SrSbS2I(110) slab (#11), 4.2 Å film | r2SCAN | conduction band minimum below the vacuum level 3.62 eV
Hf4Ti3N7 (R3m) | MACE-MPA-0 (machine-learned potential) | elastic stiffness coefficient c44 155.7 GPa | VRH Poisson's ratio 0.274
Sr2Pd4ZnP3 (#21), Au_Pd (site 1 of 3), 1 in 12 | OFR2 (remark: doubtful: it includes the strain energy of another functional's geometry) | substitution energy E_sub 0.72 eV
LaScAl2 (Fm-3m), neutral La vacancy, 32-atom cell, from the pure elements | PBEsol | E_f 1.10 eV